Calculated properties

* surface reaction SiH3N(CH3)2(ad) → SiH2N(CH3)2(ad) + H(ad) on the Si termination of C54-TiSi2(111) in the presence of 13.2 preadsorbed F atoms per nm², 1.36 nm² cell: harmonic transition-state theory on RPBE//rev-vdW-DF2 (remark: the layer has a lower arrangement that the search missed; the barrier may be too high, as the path starts above the reactants' lowest state; the surface itself rearranges; counts from the reactant's rearranged layer; the top may be too high, as its layer is in a higher form than the reactant's; the search may have missed a lower arrangement of the layer; may include a further rebuilding of the surface; the layer is metastable; any barrier to entering the layer is left out; may be too fast, as any rise to the separated fragments isn't counted) common logarithm of the reaction probability per surface collision from the gas phase at 300 °C, layer blocking not included -11.5
* Si(OH)3-Si(OH)3 + HF reaction in water (Si–Si cleavage, cluster model of Si), 3 further explicit waters, etchant at 1 mol/L, associative path: ωB97M-V/SMD//B3LYP-D4 (remark: this method missed its lab check) overall free-energy barrier ΔG‡ (25 °C, largest climb from the reactants or any earlier minimum) 79.5 kJ/mol, log10 of the Eyring rate constant per bond (s⁻¹) at 25 °C and 1 M etchant -1.1, log10 k_Eyring (second order, per bond, k in L mol⁻¹ s⁻¹, dilute limit, 25 °C) -1.1
* bare Ge(100), with buckled dimers (p(2×2)), surface Ge atom (bonded to 3 Ge, and to C and Al of the adsorbate; 0.4 Å below the adsorbate-free surface's top heavy atom) beside intact adsorbed AlMe3, coverage 0.78 per nm²: r2SCAN ΔSCF on r2SCAN+rVV10 geometries (remark: its lab check passed, but had no case like this; a 3p hole stands in for the 3d one; at best metastable, as a reacted form is lower) BE(Ge 3d5/2) relative to E_vac of the surface prior to adsorption (single-line experimental calibration) 34.26 eV, Ge 3d5/2 core-level shift with respect to the substrate line 0.47 eV, initial-state component of the Ge 3d5/2 binding energy shift with respect to the substrate line 0.38 eV, final-state component of the Ge 3d5/2 CLS (referenced to the substrate line) 0.09 eV
* La2O3(0001) (hexagonal, hydroxylated, 10.0 OH/nm²), band of the O-H stretch of weakly hydrogen-bonded OH bonded to three La (one mode per cell) at the reacting site after the step O-H* + O-HfCl3* → (O)2HfCl2* + HCl (earlier: HfCl4 binds at O-H and loses Cl as HCl), 1.2 nm² cell: GGA-PBEsol (remark: such values missed their lab check in r2SCAN+rVV10; one of several forms of this termination; the product may have lower forms) harmonic frequency 3656 cm⁻¹
* homogeneous gas-phase protolytic reaction between Nb(OH)3Cl2 and H2O producing Nb(OH)4Cl and HCl: r2SCAN-D4 on a saddle from the learned potential OrbMol-v2 (remark: not checked against measurements; DFT didn't confirm this saddle) Eel(TS) − Eel(separated reactants) for singlet step 2 of 2 -15.9 kJ/mol
* adsorbed MoBr4 on tetragonal MoSi2(112) (Si termination, 7.3 H/nm² preadsorbed), 1.24 nm² cell: optB88-vdW//rev-vdW-DF2 (remark: the same calculation in rev-vdW-DF2 missed its lab check on clean surfaces; the surface itself rearranges; the layer rearranges into a higher form than its reference, and a lower one may exist) adsorption energy ΔE_ads (exothermic negative) -1.74 eV
* amorphous Sc2O3, one N2 molecule: transition-state theory on r2SCAN+rVV10 (remark: not checked against measurements; a learned potential made the glass; for the intact gas, which may also react with the glass; uncertain by an order of magnitude or more; a real film may be far more permeable; in some cells a lower path may be missing, or the gas is partly an ion, which semilocal DFT favours, or one of the path's saddles is unconfirmed, so the barrier may be too low) lg P at 25 °C (permeability P in mol/(m·s·Pa), dilute permeant, median over 5 cells) -86.5, lg P at 200 °C (permeability P in mol/(m·s·Pa), dilute permeant, median over 5 cells) -60.4, lg P at 400 °C (permeability P in mol/(m·s·Pa), dilute permeant, median over 5 cells) -47.1
* gaseous TaH3, name: tantalum trihydride: binary-encounter-Bethe (BEB) theory on Hartree-Fock orbitals with an ωB97M-V threshold (remark: not checked against measurements) electron-impact total ionization cross section (TICS) at 8 eV 0.00555 Å², electron-impact total ionization cross section (TICS) at 10 eV 0.272 Å², electron-impact total ionization cross section (TICS) at 12 eV 0.722 Å², electron-impact total ionization cross section (TICS) at 15 eV 2.05 Å²
* the reaction Ir(EtCp)(chd)* + O* → Ir(cyclo[CH2CHCHCHCHCH])(EtCp)* + OH* on Ir(100), chd: 1,3-cyclohexadiene: r2SCAN+rVV10//rev-vdW-DF2 (remark: the same calculation in rev-vdW-DF2 missed its lab check; an adsorbed state has a lower form, perhaps behind a barrier; a lower path, on which other bonds change too, may exist) activation energy Ea (reference: reactants adsorbed separately) 1.32 eV
* gallium arsenide (GaAs) (#216), substitutional P on the As site at the As-core 30° Shockley partial, Burgers vector 1/6⟨112⟩, line along ⟨110⟩, glide plane (111), core structure: glide set, with its core atoms paired along the line, one defect per 16.0 Å of line: r²SCAN (remark: this method missed its lab check in Si) defect–dislocation binding energy for q = 0, positive for attraction 0.11 eV
* indium gallium zinc oxide (InGaZnO4) (#10), N_O–N_O, Ga and Zn ordered in rows, charge +2, spin 1, on the O site with 2 Ga and 2 Zn at a mean 1.99 Å and the O site with 3 In and 1 Zn at a mean 2.12 Å, about C1 symmetry, nucleus: N with 1 N at 1.29 Å, 1 Ga at 2.00 Å and 2 Zn at 2.08 to 2.19 Å, part of the defect, 1.29 Å from the atom with the most spin: PBEsol on HSE06 geometries (remark: the ground state is unsure) ¹⁴N Fermi contact hyperfine constant 8.84 MHz, ¹⁴N anisotropic hyperfine constant b (A∥ = a + 2b) -8.23 MHz, ¹⁴N NQCC 1.14 MHz, local spin population from Voronoi analysis 0.635 electrons
* bond cleavage in HCOOH* yielding HCOO* and H* on the (110) facet of Mo after preadsorption of 2.3 C5H4Et per nm², 1.75 nm² cell: harmonic transition-state theory on RPBE//rev-vdW-DF2 (remark: any barrier to entering the layer is left out) common logarithm of the reaction probability per surface collision from the gas phase at 300 °C, layer blocking not included -3.9